At the vdW-DF level, the (11-20) face of silicon carbide in P-6m2 (9.3 Å thick) (remark: doubtful: it includes the strain energy of another functional's geometry) shows a surface energy of 1.86 J/m². Experiment gives SiC (hexagonal, P63mc) a mean surface energy of 3 J/m².
At the PET-MAD-S 1.6 (machine-learned potential) level, AlInPSb in Cm shows a shear modulus (Hill average) of 28.79 GPa, a Young's modulus (Hill average) of 74.00 GPa, a highest zone-centre vibration of the computed cell of 405.9 cm⁻¹, an energy of mixing from In2PSb and Al2PSb in the Cm structure of 18.98 meV/atom, a Poisson's ratio (Hill average) of 0.285 and a Vickers hardness (empirical estimate) of 4.348 GPa.
According to PBE, In3GaP4 in Amm2 has a volume of 25.2 Å³ per atom.
At the vdW-DF-C09 level, the Sb(Mo) defect in ordered W0.5Mo0.5S0.5Se1.5 in P3m1 (sublattice concentration 1/4) (remark: doubtful) shows a net spin moment of the cell of 0.029 μB and a largest spin moment on one atom of 0.008 μB.
According to HSE06@PBE, the (11-20) face of calcium nitride fluoride in R-3m (7.1 Å thick) has a calculated band gap of 1.80 eV.
At the PBEsol level, a (001)-cut slab of manganese selenide (approximately 8 Å thick, with Zn on the outermost Mn sites) shows a work function of 4.53 eV.
According to PET-OMat-S (machine-learned potential), the neutral v(B) defect (5-fold site) in B4Fe2Mo in Immm (35-atom host supercell, chemical potentials taken from the elemental phases) has a defect formation energy of 0.64 eV.
At the PBEsol level, the (110) face of Heusler GeLiPd2 (4.2 Å thick) shows a work function of 4.07 eV.
At the PBE level, BGaP2 in P-4m2 shows a lattice constant a of 3.504 Å and a lattice constant c of 5.182 Å.
At the PET-MAD-S 1.6 (machine-learned potential) level, the (100) face of matlockite-type BaFI (6.9 Å thick) shows a surface energy of 0.41 J/m².
At the PET-OMat-S (machine-learned potential) level, In2AlP2Sb in Imm2 shows a volume of 27.5 Å³ per atom.
At the LDA level, the neutral v(Sb) defect in Bi2Ga2InSb in P3m1 (24-site supercell) shows a density of states within about 0.4 eV of the Fermi level of 0.266 states/eV per atom.